Simulation summary

DFT-PBEsol predicts that orthorhombic VZnO₃ [Cmcm] has a ρ_calc of 3.95 g/cc.
DFT (r2SCAN) predicts that tetragonal InPt₂Zr₂ [P4₂/mnm] has an enthalpy of formation of -1.06 eV atom⁻¹.
DFT-PBE predicts that rhombohedral Sc₆LaS₈ [R-3] has a max. atomic moment of 0.07 Bohr magnetons, a saturation magnetic polarisation J_s of 0.03 T, an absolute spin polarisation at the Fermi level of 39 % and a magnetic energy difference ΔE = E_other − E_FM (lowest-energy other order) of 1 meV per magnetic atom.
r²SCAN+U predicts that monoclinic MnCa₄O₅ [P2₁/m] has a computed smallest direct band-gap energy E_g,dir of 3.31 eV.
DFT (r2SCAN) predicts that orthorhombic MnRb₂Cl₄ [Pbam] has an enthalpy of formation of -1.97 eV atom⁻¹.
DFT (r2SCAN) gives orthorhombic PtPdS₂ [Pmna] a ρ_calc of 8.09 g/cc, a signed distance to the hull of all other phases (positive above) of 2 meV/atom and a cohesive energy (E_coh) of 4.43 eV atom⁻¹.
r²SCAN+rVV10 predicts that monoclinic MgLuTlS₃ [P2₁/m] has an enthalpy of formation of -1.65 eV atom⁻¹.
DFT (r2SCAN) predicts that TiNi6Al [P-6m2] has a volume per atom of 11.2 Å³ per atom.
r²SCAN+U predicts that V5O6 [P-1] has a max. atomic moment of 1.99 Bohr magnetons, a saturation magnetic polarisation J_s of 0.00 T and a magnetic energy difference ΔE = E_other − E_FM (lowest-energy other order) of -200.3 meV per magnetic atom.
DFT (r2SCAN) predicts that orthorhombic Cr₂CsF₆ [Imma] has a volume per atom of 15.9 Å³ per atom.
DFT (r2SCAN) predicts that orthorhombic CsSbTeO₆ [Imma] has a net spin moment of 0.00 Bohr magnetons per atom.
DFT (r2SCAN) gives MgHPO4 [P21] a volume per atom of 9.8 Å³ per atom.
vdW-DF3-opt2 predicts that monoclinic SnRb₂Br₆ [C2/m] has an enthalpy of formation of -1.20 eV atom⁻¹.
hybrid DFT (HSE06) predicts that monoclinic Pb₃Cs₂S₄ [C2/c] has a computed band gap of 2.09 eV.
hybrid DFT (HSE06) gives monoclinic MgSbSe₂Br [C2/m] a computed smallest direct band-gap energy E_g,dir of 2.37 eV.
DFT (r2SCAN) gives orthorhombic TaCu₂RbSe₄ [Ama2] an enthalpy of formation of -0.88 eV atom⁻¹.